First-principles data

Crystal & Space group & Method & Volume [A^3/atom] \\
\hline
CaH4O2BrCl & Cm & WC & 17.5 \\